{"compound": "(101)-oriented alpha-cristobalite SiO2 with a silanol number of 4.9 OH/nm2 (all single silanols)", "system": "reaction O-SiH(NMe2)2* + tBuOH → O-SiH(NMe2)(OtBu)* + HNMe2 (co-reactant's ligand exchange; following O-H* + SiH(NMe2)3 → O-SiH(NMe2)2* + HNMe2; the grafted Si is bonded to one O of the surface), simulation cell of area 1.63 nm²", "method": "RPBE//r2SCAN+rVV10", "remark": "r2SCAN+rVV10 missed its lab check on barriers; a higher saddle may lie on the way", "activation barrier (from the adsorbed state) [eV]": 1.41, "transition-state energy (relative to the separated reactants) [eV]": 1.45, "reverse barrier (from the adsorbed products) [eV]": 1.54, "overall barrier (largest rise from any state to a later one, desorption included) [eV]": 1.45}
{"compound": "aluminium nitride (AlN)", "system": "substitutional C on the N site paired with substitutional B on the Al site, charge 0, spin 1/2, about C1 symmetry, nucleus: N with 1 B at 1.66 Å and 3 Al at 1.91 to 1.92 Å, 2.66 Å from the atom with the most spin", "method": "DD-PBE0 on HSE06 geometries", "isotropic ¹⁴N hyperfine coupling a [MHz]": 7.71, "axial ¹⁴N hyperfine coupling b (A∥ = a + 2b) [MHz]": 2.09, "quadrupole coupling eQVzz/h of ¹⁴N [MHz]": 1.51, "net spin on the atom (in its Voronoi cell) [electrons]": 0.037}
{"compound": "gaseous BH2N(C(CH3)(NCH(CH3)2))(CH(CH3)2)", "system": "partial pressure 10 Pa in 100 Pa of N2", "method": "unimolecular rate theory on PBE0-D3(BJ)", "remark": "the same calculation in ωB97M-V missed its lab check on main-group rates; faster routes may be missing", "log10 of an upper bound on the total one-step unimolecular decomposition rate in s⁻¹ (400 °C)": -1.1}
{"compound": "*CH3OH → *CH2OH + *H on CO*-precovered Mo(321), 9.0 CO* nm⁻²", "system": "A = 1.11 nm²", "method": "rev-vdW-DF2", "remark": "the layer has a lower arrangement that the search missed; the search may have missed a lower arrangement of the layer", "C-H distance in the transition state (breaking bond) [Å]": 1.64, "magnitude of the transition state's imaginary frequency (rigid slab) [cm-1]": 1004, "net Bader charge on the adsorbate in the transition state [e]": -0.08, "zero-point correction to the forward barrier [eV]": -0.15}